Within DFT-HSE06, the point defect V(Ga) (q = 0) in TiNb2Ga4 (I4/mmm) (28-site supercell, all Δμ = 0 relative to the elemental phases) (remark: doubtful: it includes the strain energy of another functional's geometry) is found to have a formation energy of 2.9 eV.
The point defect V(Se) (q = 0) in CdHgZn2Se4 (P-42m) (32-site supercell, all Δμ = 0 relative to the elemental phases) was studied in DFT (LDA) (remark: doubtful: it includes the strain energy of another functional's geometry), where its formation energy equals 2.9 eV.
Within DFT-HSE06, the point defect V(O) (q = 0) in NaBa3SbO6 (R-3c) (44-site supercell, all Δμ = 0 relative to the elemental phases) (remark: doubtful: it includes the strain energy of another functional's geometry) is found to have a formation energy of 4.3 eV.
Within MS-PBEl, the point defect V(In) (q = 0) in AgIn2 (Fm-3m) (supercell of 24 atoms, under indium-rich conditions) (remark: doubtful: it includes the strain energy of another functional's geometry) is found to have a formation energy of 1.0 eV.
Within DFT-HSE06, a neutral Se-on-Te antisite (site 1 of 3) in Cd3SeTe2 (P2) (24-atom cell, from the pure elements) is found to have a formation energy of -0.3 eV.
Within optB86b-vdW, the point defect V(Cd) (q = 0) (site 1 of 4) in Cd4HgZn3Se8 (Cm) (32-site supercell, all Δμ = 0 relative to the elemental phases) (remark: doubtful: it includes the strain energy of another functional's geometry) is found to have a formation energy of 2.8 eV.
Within DFT-HSE06, a neutral Sn-on-Mg antisite (14-fold site) in BaMg6Sn2 (P4/mmm) (36-atom cell, from the pure elements) (remark: doubtful: it includes the strain energy of another functional's geometry) is found to have a formation energy of -0.2 eV.
A neutral Hf vacancy in MgHfTi2C (P4/mmm) (30-atom cell, from the pure elements) was studied in SCAN (remark: doubtful: it includes the strain energy of another functional's geometry), where its formation energy equals 3.7 eV.
Within DFT-HSE06, the point defect O(i) (q = 0) in Hf3Zr3CN5 (Pmm2) (24-site supercell, all Δμ = 0 relative to the elemental phases) (remark: doubtful: it includes the strain energy of another functional's geometry) is found to have a formation energy of 0.0 eV.
A neutral Pb vacancy in PbSnSe2 (P-1) (32-atom cell, from the pure elements) was studied in PET-OMAD-S (machine-learned potential), where its formation energy equals 1.0 eV.
The point defect Mn(Te) (q = 0) in MnNiSTe (R3m) (28-site supercell, all Δμ = 0 relative to the elemental phases) was studied in optPBE-vdW (remark: doubtful: it includes the strain energy of another functional's geometry), where its formation energy equals 1.6 eV.
The point defect V(Ca) (q = 0) in CaRuCoSi2 (I-4m2) (25-site supercell, all Δμ = 0 relative to the elemental phases) was studied in DFT-r2SCAN, where its formation energy equals 3.8 eV.
Within SevenNet-l3i5 (machine-learned potential), the point defect Mn(Cu) (q = 0) (4-fold site) in Mn3Cu3Se8 (R-3m) (28-site supercell, all Δμ = 0 relative to the elemental phases) is found to have a formation energy of -0.4 eV.
The point defect V(W) (q = 0) (site 1 of 2) in HfW2TiO8 (Imm2) (36-site supercell, all Δμ = 0 relative to the elemental phases) was studied in DFT-r2SCAN, where its formation energy equals -0.5 eV.
The point defect V(Al) (q = 0) in Hf4AlC2Se (P-6m2) (32-site supercell, all Δμ = 0 relative to the elemental phases) was studied in SCAN (remark: doubtful: it includes the strain energy of another functional's geometry), where its formation energy equals 3.0 eV.
Within DFT-PBEsol, a neutral He interstitial in MgRh4Al3 (P4/mmm) (32-atom cell, from the pure elements) is found to have a formation energy of 4.9 eV.
The point defect Cu(Zn) (q = 0) in Cu2ZnO4 (C2/c) (28-site supercell, all Δμ = 0 relative to the elemental phases) was studied in DFT-r2SCAN, where its formation energy equals 1.9 eV.
Within DFT-PBEsol, a neutral W vacancy (site 4 of 4) in TiW7 (P4/mmm) (32-atom cell, Ti-rich) is found to have a formation energy of 3.9 eV.
Within DFT-PBEsol, a neutral Cd-on-Zn antisite (site 4 of 4) in Mg3CdZn4S8 (P3m1) (64-atom cell, from the pure elements) is found to have a formation energy of 0.4 eV.
Within PET-OMat-S (machine-learned potential), the point defect V(Ru) (q = 0) (next to 8 Al, 1 Ni and 5 Ru) in Ru3CoNi2Al6 (Amm2) (24-site supercell, all Δμ = 0 relative to the elemental phases) is found to have a formation energy of 1.4 eV.
The point defect V(P) (q = 0) (site 3 of 7) in In4Ga2AlP7 (R3m) (42-site supercell, all Δμ = 0 relative to the elemental phases) was studied in DFT (LDA) (remark: doubtful: it includes the strain energy of another functional's geometry), where its formation energy equals 2.6 eV.
Within r2SCAN+D3(BJ), the point defect Ir(i) (q = 0) in La2TiIr4Ge3 (P-4m2) (30-site supercell, all Δμ = 0 relative to the elemental phases) (remark: doubtful: it includes the strain energy of another functional's geometry) is found to have a formation energy of 2.0 eV.
A neutral V vacancy (site 1 of 5) in V12MnAl3 (Pmmm) (32-atom cell, from the pure elements) was studied in DFT-HSE06 (remark: doubtful: it includes the strain energy of another functional's geometry), where its formation energy equals 3.1 eV.
A neutral Al vacancy (site 3 of 3) in GaAl3Sb4 (Cc) (32-atom cell, from the pure elements) was studied in r2SCAN+SOC (remark: doubtful: it includes the strain energy of another functional's geometry), where its formation energy equals 2.9 eV.
The point defect V(Cu) (q = 0) (9-fold site) in MgLaCu (P-62m) (27-site supercell, all Δμ = 0 relative to the elemental phases) was studied in DFT-PBEsol, where its formation energy equals 0.7 eV.
The point defect Se(Pb) (q = 0) in Pb2SeTe (I41/amd) (32-site supercell, all Δμ = 0 relative to the elemental phases) was studied in DFT-r2SCAN, where its formation energy equals 2.3 eV.
Within TM, the point defect v(Ti) (q = 0) (next to 4 C and 2 N) in Ti3VC2N2 (P4/mmm) (32-site supercell, all Δμ = 0 relative to the elemental phases) (remark: doubtful: it includes the strain energy of another functional's geometry) is found to have a formation energy of 6.1 eV.
The point defect He(i) (q = 0) in Ti2AgAl3 (R-3m) (24-site supercell, all Δμ = 0 relative to the elemental phases) was studied in DFT-r2SCAN (remark: doubtful), where its formation energy equals 2.8 eV.
The point defect V(Si) (q = 0) (site 2 of 4) in Ti5Nb5Si6 (Cm) (48-site supercell, all Δμ = 0 relative to the elemental phases) was studied in DFT (LDA) (remark: doubtful: it includes the strain energy of another functional's geometry), where its formation energy equals 4.0 eV.
Within DFT-r2SCAN, the point defect H(i) (q = 0) in Cu7P (Fm-3m) (supercell of 32 atoms, under copper-rich conditions) is found to have a formation energy of 0.6 eV.
Within DFT-PBEsol, the point defect V(Fe) (q = 0) in FeRh2Al3 (P4/mmm) (24-site supercell, all Δμ = 0 relative to the elemental phases) is found to have a formation energy of 1.1 eV.
A neutral P vacancy in SrLa2P2N6 (P-1) (33-atom cell, from the pure elements) was studied in vdW-DF-C09 (remark: doubtful: it includes the strain energy of another functional's geometry), where its formation energy equals 4.8 eV.